DFT results

crystal, symmetry, functional, B0 [GPa]
trigonal GaIn2Sb3, "P3m1, trigonal", PET-OMat-S (machine-learned potential), 36
rock salt SnAs, "Fm-3m, cubic", GGA-PBEsol, 74